Computed values

an adlayer of NiCp on Ni/Si-terminated NiSi(010) (axes b < a < c), 1.16 nm² cell by rev-vdW-DF2 => work function (0.9 per nm²) 4.25 eV, mean Bader charge per adsorbate (0.9 per nm²) -0.87 e, work function (1.7 per nm²) 4.10 eV, mean Bader charge per adsorbate (1.7 per nm²) -0.62 e, work function (2.6 per nm²) 4.03 eV, mean Bader charge per adsorbate (2.6 per nm²) -0.54 e
fully strained (unrelaxed in-plane) epitaxial Ta layer on Os(0001), 2 atomic layers by r²SCAN+rVV10 => work function 5.46 eV, shortest distance from the first layer to substrate Os 2.83 Å, Bader charge per atom of the first layer 0.42 e, magnitude of the top layer's Hirshfeld spin moment per atom 0.00 μB, top layer's d-band centre relative to the Fermi level 1.05 eV
CH<sub>3</sub>C overlayer on CoSi(100) with both Co and Si exposed, supercell area of 1.17 nm² by rev-vdW-DF2 => work function (5.1 per nm²) 3.88 eV, mean Bader charge per adsorbate (5.1 per nm²) -1.52 e, work function (6.0 per nm²) 3.74 eV, mean Bader charge per adsorbate (6.0 per nm²) -1.21 e, work function (6.8 per nm²) 3.67 eV, mean Bader charge per adsorbate (6.8 per nm²) -1.20 e
I adlayer on the Al-terminated Al<sub>3</sub>Ti(110) surface, supercell area of 1.4 nm² by rev-vdW-DF2 => work function (3.6 per nm²) 4.67 eV, mean Bader charge per adsorbate (3.6 per nm²) -0.68 e, work function (4.3 per nm²) 4.69 eV, mean Bader charge per adsorbate (4.3 per nm²) -0.68 e, work function (5.0 per nm²) 4.78 eV, mean Bader charge per adsorbate (5.0 per nm²) -0.67 e
tungsten film strained to the in-plane lattice constant of bare cubic TaN(100), 1 ML by r²SCAN+rVV10 (remark: depends on the slab's thickness, as the crystal is unstable; a soft, vacancy-free slab, unlike the real crystal; the slab's layers can slide, which moves energies by 0.2 eV) => work function 4.51 eV, shortest distance from the first layer to substrate N 2.06 Å, Bader charge per atom of the first layer 0.10 e, magnitude of the top layer's Hirshfeld spin moment per atom 0.57 μB, top layer's d-band centre relative to the Fermi level 0.13 eV
pseudomorphic Rh on TiN(111), with a full layer of O in the places of the next N, 1 monolayer by r²SCAN+rVV10 (remark: an idealized termination) => work function 4.43 eV, shortest distance from the first layer to substrate O 1.97 Å, Bader charge per atom of the first layer 0.18 e, magnitude of the top layer's Hirshfeld spin moment per atom 0.00 μB, top layer's d-band centre relative to the Fermi level -1.25 eV
Cl adlayer on the Al-terminated Al<sub>3</sub>Ta(110) surface, supercell area of 1.4 nm² by rev-vdW-DF2 (remark: the surface itself rearranges; may be far too high, as forms that rebuild the surface were set aside) => work function (12.9 per nm²) 5.44 eV, mean Bader charge per adsorbate (12.9 per nm²) -0.82 e
Co (Fm-3m), free-standing 0.56 nm diameter [111] nanowire, 14 atoms per repeat by PBEsol (remark: this method missed its lab check on elements' work functions) => work function 4.10 eV